* rocksalt GaN co-doped with 2.08% Be on the cation sublattice and 2.08% O on the anion sublattice, stress-free, Ga47BeN47O SQS supercell, one configuration: r2SCAN+rVV10 (remark: not checked against measurements) unit-cell parameter a 4.207 Å
* sphalerite-structure Al0.83Sc0.17N substituted with oxygen on 12.5% of the anion sites and compensating metal vacancies on 4.17% of the cation sites, stress-free, Al38Sc8N42O6 SQS supercell, one configuration: r2SCAN+rVV10 (remark: not checked against measurements) unit-cell parameter a 4.430 Å
* rocksalt NbC [No. 225]: RPBE a-axis lattice constant 4.5039 Å [experimental value: a = 4.47 Å (fcc, 298 K)]
* w-GaN:Dy with Dy at 33.3% of cation sites, stress-free, Ga32Dy16N48 SQS supercell, one configuration: DFT (LDA) (remark: not checked against measurements) unit-cell parameter a 3.363 Å, lattice parameter c 5.264 Å
* rocksalt-structured Al0.67Sc0.33N with substitutional Ga at a cation fraction of 50%, stress-free, Ga24Sc16Al8N48 SQS supercell, one configuration: DFT-PBEsol unit-cell parameter a 4.290 Å
* rutile TiO2 with 2 Al_Ti and 1 V_O per 12-f.u. cell, one quasi-random supercell, fully relaxed lattice, P1 symmetry, parent rutile axes a ≤ b: r2SCAN+rVV10 (remark: not checked against measurements) cell parameter a 4.555 Å, unit-cell edge length b 4.556 Å, c 2.948 Å, volume per formula unit 30.58 Å^3, max. cell-angle deviation from 90° 1.3 deg
* zinc blende AlN doped with 4.17% Lu on the cation sites, stress-free, Al46Lu2N48 SQS supercell, one configuration: DFT (LDA) (remark: not checked against measurements) unit-cell parameter a 4.371 Å
* w-Al0.75Sc0.25N:La with La at 8.33% of cation sites, (0001) film, -1% epitaxial strain, one Al32Sc12La4N48 SQS supercell: r2SCAN+rVV10 (remark: not checked against measurements) unit-cell parameter a 3.259 Å, lattice parameter c 5.143 Å
* Y-substituted polar orthorhombic Hf0.5Zr0.5O2 with Y on 6.25% of cation sites and 1.56% of the O sites vacant to compensate it, (111) film, -3% epitaxial strain, one Hf15Zr15Y2O63 SQS supercell: DFT-PBEsol (remark: not checked against measurements) unit-cell parameter a 5.179 Å, cell parameter b 5.005 Å, lattice parameter c 5.056 Å
* Eu-substituted polar orthorhombic HfO2 with Eu on 12.5% of cation sites and 3.12% of the O sites vacant to compensate it, stress-free, Hf28Eu4O62 SQS supercell, one configuration: DFT-PBEsol (remark: not checked against measurements) unit-cell parameter a 5.255 Å, cell parameter b 5.067 Å, lattice parameter c 5.119 Å
* polar orthorhombic (Pca21) ZrO2, (101) film, equibiaxial strain +1% (tensile positive): DFT (LDA) (remark: not checked against measurements) unit-cell parameter a 5.215 Å, cell parameter b 5.066 Å, lattice parameter c 5.035 Å
* Ga0.75Sc0.25N:Lu (16.7 cat%), layered hexagonal structure with the layers fixed flat, stress-free, Ga28Sc12Lu8N48 SQS supercell, one configuration: DFT (LDA) (remark: not checked against measurements) unit-cell parameter a 3.484 Å, lattice parameter c 4.538 Å